First-principles data

NiCu3Ag3Zn [Amm2, orthorhombic]
functional: WC
DOS within ~0.4 eV of E_F: 0.379 states/eV per atom

YbPdIr [Imma, orthorhombic]
functional: r²SCAN-L
DOS within ~0.4 eV of E_F: 0.568 states/eV per atom

TaNi14Ga [P4/mmm, tetragonal], neutral Ni vacancy (V_Ni) (site 1 of 5), 32-atom supercell
functional: DFT-PBEsol
DOS within ~0.4 eV of E_F: 1.264 states/eV per atom
spin polarisation of the electronic states near the Fermi level: -39.24 %
cell spin magnetic moment: 9.502 μB
maximum site-projected spin moment: 0.767 μB

La3PSe2 [Immm, orthorhombic], neutral P on the Se site (P_Se), 30-atom supercell
functional: DFT-PBEsol
DOS within ~0.4 eV of E_F: 0.436 states/eV per atom

La2ZnGa3Al4 [P-4m2], Si substituting for Ga (5-fold site), 1 in 12
functional: hybrid DFT (HSE06)
DOS within ~0.4 eV of E_F: 0.352 states/eV per atom

Hf3Zr3CoSb2 [P-62m, hexagonal], neutral Sb vacancy (V_Sb), 27-atom supercell
functional: OFR2
DOS within ~0.4 eV of E_F: 0.959 states/eV per atom

Ta2Ru3Pd3 [Pmmm, orthorhombic], substitutional In impurity at the Pd site (In_Pd) (next to 2 Pd, 6 Ru and 4 Ta), on 1 of 12 sublattice sites
functional: DFT (r2SCAN)
DOS within ~0.4 eV of E_F: 0.645 states/eV per atom

Ni2SnSb [P-6m2, hexagonal]
functional: optB86b-vdW
DOS within ~0.4 eV of E_F: 0.496 states/eV per atom

SrPd2GaSi [P4/nmm, tetragonal], neutral Pd vacancy (V_Pd) (4-fold site), 40-atom supercell
functional: DFT-PBEsol
DOS within ~0.4 eV of E_F: 0.549 states/eV per atom

ordered Mg1.5Zn0.5Au [P4/mmm, tetragonal], substitutional Pt impurity at the Au site (Pt_Au), on 1 of 16 sublattice sites
functional: r²SCAN+SOC
DOS within ~0.4 eV of E_F: 0.266 states/eV per atom

Ti2NbRu6Al3 [P-3m1, trigonal], substitutional Mn impurity at the Nb site (Mn_Nb), on 1 of 4 sublattice sites
functional: HSEsol
DOS within ~0.4 eV of E_F: 0.515 states/eV per atom
spin polarisation of the electronic states near the Fermi level: 0.71 %
maximum site-projected spin moment: 3.668 μB

Hf3Sn2Se5Te5 [P1, triclinic], neutral Te vacancy (V_Te) (site 3 of 5), 30-atom supercell
functional: HSE06+D3(BJ)
DOS within ~0.4 eV of E_F: 0.165 states/eV per atom

ScVAu4 [P4/mmm, tetragonal]
functional: hybrid DFT (HSE06)
DOS within ~0.4 eV of E_F: 0.324 states/eV per atom
spin polarisation of the electronic states near the Fermi level: 2.91 %
maximum site-projected spin moment: 2.451 μB

HfZrPtTe6 [P3m1, trigonal], neutral Te vacancy (V_Te) (site 3 of 6), 36-atom supercell
functional: rev-vdW-DF2
remark: doubtful: the average over energy may be far from the value at the Fermi level itself, and can even change the other way
DOS within ~0.4 eV of E_F: 0.378 states/eV per atom

Heusler VCo2Ga
functional: SCAN
DOS within ~0.4 eV of E_F: 0.333 states/eV per atom
maximum site-projected spin moment: 1.132 μB

SrNi4O8 [R-3m, rhombohedral]
functional: DFT (r2SCAN)
DOS within ~0.4 eV of E_F: 0.489 states/eV per atom
spin polarisation of the electronic states near the Fermi level: 43.85 %
maximum site-projected spin moment: 1.449 μB

Ti8N4O [P-4m2], neutral N vacancy (site 3 of 3), 26-atom cell
functional: DFT (LDA)
DOS within ~0.4 eV of E_F: 0.654 states/eV per atom

Zr3Pd2Al [P4/mmm, tetragonal], substitutional Ta impurity at the Zr site (Ta_Zr) (next to 4 Al, 4 Pd and 4 Zr), on 1 of 12 sublattice sites
functional: r²SCAN+SOC
DOS within ~0.4 eV of E_F: 0.847 states/eV per atom

MnFe4Ni [P-1, triclinic], neutral Fe vacancy (V_Fe) (next to 9 Fe, 1 Mn and 2 Ni), 36-atom supercell
functional: DFT (r2SCAN)
DOS within ~0.4 eV of E_F: 1.015 states/eV per atom
spin polarisation of the electronic states near the Fermi level: 2.77 %
cell spin magnetic moment: 28.99 μB
maximum site-projected spin moment: 3.191 μB

Ga5Al3N5P3 [P3m1, trigonal], substitutional Si impurity at the Ga site (Si_Ga) (site 4 of 5), on 1 of 15 sublattice sites
functional: DFT (r2SCAN)
DOS within ~0.4 eV of E_F: 0.093 states/eV per atom

Rh3NiAl6 [P3m1, trigonal], neutral Rh vacancy (V_Rh) (site 2 of 3), 30-atom supercell
functional: DFT (LDA)
DOS within ~0.4 eV of E_F: 0.447 states/eV per atom

ZrPd2Sb [P6_3/mmc, hexagonal]
functional: DFT (r2SCAN)
DOS within ~0.4 eV of E_F: 0.515 states/eV per atom

Sc4AlBiN2 [Amm2, orthorhombic]
functional: DFT (r2SCAN)
DOS within ~0.4 eV of E_F: 0.459 states/eV per atom

Sc9Hf6AsN11 [Cm, monoclinic]
functional: hybrid DFT (HSE06)
DOS within ~0.4 eV of E_F: 0.271 states/eV per atom

BaSrSnGe [C2, monoclinic]
functional: DFT (r2SCAN)
DOS within ~0.4 eV of E_F: 0.362 states/eV per atom

Mg6Rh2Pd [P-3m1, trigonal]
functional: hybrid DFT (HSE06)
DOS within ~0.4 eV of E_F: 0.257 states/eV per atom

Ba8Au2AgP [P2/m, monoclinic], neutral interstitial N atom (N_i), 24-atom supercell
functional: HISS
DOS within ~0.4 eV of E_F: 0.574 states/eV per atom

Ca2Pd3Au [R-3m, rhombohedral], neutral Ca vacancy (V_Ca), 24-atom supercell
functional: LAK
DOS within ~0.4 eV of E_F: 0.397 states/eV per atom

Ca2Ir3AuGe4 [P-4m2]
functional: r²SCAN+SOC
DOS within ~0.4 eV of E_F: 0.524 states/eV per atom

Ti2CrAg [P4/mmm], Fe substituting for Cr, 12.5% Fe
functional: SOGGA
DOS within ~0.4 eV of E_F: 0.945 states/eV per atom

Y2PTe [R-3m, rhombohedral], neutral P vacancy (V_P), 28-atom supercell
functional: DFT (LDA)
DOS within ~0.4 eV of E_F: 0.397 states/eV per atom

theta-TaN [P-6m2, hexagonal], substitutional Ni impurity at the Ta site (Ni_Ta), on 1 of 18 sublattice sites
functional: hybrid DFT (HSE06)
DOS within ~0.4 eV of E_F: 0.093 states/eV per atom